First-principles data

We ran DFT (LDA) on Ni5AlSeS (Cmcm) (remark: doubtful: it includes the strain energy of another functional's geometry) and found that its E_mix (ref. Ni5AlSe2 and Ni5AlS2, both I4/mmm) is -1.641 meV per atom.